Calculations on NaHS (space group P21/m) with r²SCAN (remark: without LO-TO splitting) yield a highest-frequency Γ mode without LO–TO splitting of 2635 cm^-1.